{"compound": "Pb3Ge11", "space_group": "R3m", "method": "PBEsol", "DOS within ~0.4 eV of EF [states/eV per atom]": 0.152, "Voigt–Reuss–Hill shear modulus [GPa]": 28.14, "isotropic Young's modulus in the Voigt–Reuss–Hill (VRH) scheme [GPa]": 71.69, "second-order elastic constant C11 [GPa]": 92.63, "second-order elastic constant C12 [GPa]": 32.55, "second-order elastic constant C13 [GPa]": 31.01}
{"compound": "CrCo3Ni", "space_group": "Cm", "method": "HSE12s", "remark": "doubtful: it relaxed to a cell whose proportions differ from the given one's by over 8%", "DOS within ~0.4 eV of EF [states/eV per atom]": 0.227, "spin polarization near EF [%]": 25.72, "maximum spin magnetic moment on a single atom [μ_B]": 3.804}
{"compound": "AgPd2Pt5", "space_group": "Amm2", "method": "WC", "DOS within ~0.4 eV of EF [states/eV per atom]": 1.361}
{"compound": "ordered TiS1.25Te0.75", "space_group": "P3m1", "system": "uniaxial strain ∥ [11-20]: +2.4%, transverse dimensions constant", "method": "r²SCAN+D3(BJ)", "DOS within ~0.4 eV of EF [states/eV per atom]": 0.487, "elastic strain energy [meV atom⁻¹]": 3.914, "axial stress under uniaxial loading (tensile positive) [GPa]": 2.478}
{"compound": "TaNb3V4Al4", "space_group": "Pmm2", "system": "(001) biaxial strain, ε = +0.5%", "method": "HSE06", "DOS within ~0.4 eV of EF [states/eV per atom]": 0.592, "elastic strain energy [meV atom⁻¹]": 0.860, "average of the two in-plane principal stresses (tension taken as positive) [GPa]": 1.604}
{"compound": "Ca4Pd4ZnAg", "space_group": "C2/m", "method": "HSE06", "DOS within ~0.4 eV of EF [states/eV per atom]": 0.311}
{"compound": "Sc5AlSb6", "space_group": "R3", "method": "r²SCAN", "DOS within ~0.4 eV of EF [states/eV per atom]": 0.271}
{"compound": "TaCu3", "space_group": "P4/mmm", "method": "vdW-DF-cx", "DOS within ~0.4 eV of EF [states/eV per atom]": 1.361}
{"compound": "AuSn", "space_group": "Fm-3m", "method": "BEEF-vdW", "remark": "doubtful", "DOS within ~0.4 eV of EF [states/eV per atom]": 0.541}
{"compound": "Y6InBiCO", "space_group": "F-43m", "method": "LDA", "DOS within ~0.4 eV of EF [states/eV per atom]": 0.591, "mixing enthalpy with respect to Fm-3m Y6InBiO2 and Fm-3m Y6InBiC2 [meV atom⁻¹]": -23.08}
{"compound": "MoW2Rh5", "space_group": "Amm2", "method": "r²SCAN", "DOS within ~0.4 eV of EF [states/eV per atom]": 0.731, "frequency of the highest optical mode at Γ in the computed cell [cm-1]": 251.7, "mixing enthalpy with respect to Amm2 Mo3Rh5 and Amm2 W3Rh5 [meV atom⁻¹]": -6.873}
{"compound": "PdAuNi2Sn8", "space_group": "I4/mmm", "method": "WC", "DOS within ~0.4 eV of EF [states/eV per atom]": 0.445}
{"compound": "MoZr3Nb2N6", "space_group": "P-6m2", "system": "in the HfZr3Nb2N6 lattice", "method": "PBEsol", "DOS within ~0.4 eV of EF [states/eV per atom]": 0.476}
{"compound": "TiMo3S6Te2", "space_group": "P3m1", "system": "(0001) biaxial strain, ε = +1.5%", "method": "LDA", "DOS within ~0.4 eV of EF [states/eV per atom]": 0.224, "elastic strain energy [meV atom⁻¹]": 6.323, "average of the two in-plane principal stresses (tension taken as positive) [GPa]": 3.520}
{"compound": "PdNiTe4", "space_group": "P2/m", "method": "r²SCAN+D3(BJ)", "DOS within ~0.4 eV of EF [states/eV per atom]": 0.496, "frequency of the highest optical mode at Γ in the computed cell [cm-1]": 220.8}
{"compound": "ZrGe2", "space_group": "P21/m", "method": "PBEsol", "DOS within ~0.4 eV of EF [states/eV per atom]": 0.295, "frequency of the highest optical mode at Γ in the computed cell [cm-1]": 258.1}
{"compound": "Cu5NiCo2", "space_group": "I4/mmm", "method": "r²SCAN", "DOS within ~0.4 eV of EF [states/eV per atom]": 0.605, "spin polarization near EF [%]": -51.26, "frequency of the highest optical mode at Γ in the computed cell [cm-1]": 279.3, "maximum spin magnetic moment on a single atom [μ_B]": 1.819, "mixing enthalpy with respect to Pm-3m Ni3Co and Pm-3m Cu3Co [meV atom⁻¹]": 14.48}
{"compound": "LuScTi4Co6", "space_group": "I4/mmm", "system": "at 5 GPa", "method": "r²SCAN", "DOS within ~0.4 eV of EF [states/eV per atom]": 0.442, "spin polarization near EF [%]": 63.00, "maximum spin magnetic moment on a single atom [μ_B]": 1.264}
{"compound": "La3Bi6SbAs2", "space_group": "C2/m", "system": "+1% biaxial strain in the (010) plane", "method": "r²SCAN+SOC", "DOS within ~0.4 eV of EF [states/eV per atom]": 0.598}
{"compound": "HgScAu2Si2", "space_group": "Amm2", "method": "HSE06", "DOS within ~0.4 eV of EF [states/eV per atom]": 0.236}
{"compound": "Ca2VNi2", "space_group": "C2/m", "method": "LDA", "DOS within ~0.4 eV of EF [states/eV per atom]": 1.031, "maximum spin magnetic moment on a single atom [μ_B]": 1.415}
{"compound": "GePb2", "space_group": "P3m1", "method": "LDA", "DOS within ~0.4 eV of EF [states/eV per atom]": 0.277}
{"compound": "InGaY4Sb6", "space_group": "Cm", "method": "MS-B86bl", "DOS within ~0.4 eV of EF [states/eV per atom]": 0.194}
{"compound": "Co3PtSi8", "space_group": "Pm-3m", "method": "HSE06", "DOS within ~0.4 eV of EF [states/eV per atom]": 0.238, "Voigt–Reuss–Hill shear modulus [GPa]": 45.04, "isotropic Young's modulus in the Voigt–Reuss–Hill (VRH) scheme [GPa]": 125.6, "frequency of the highest optical mode at Γ in the computed cell [cm-1]": 464.9, "Poisson's ratio (Hill)": 0.395, "isotropic aggregate VP [km s⁻¹]": 6.422}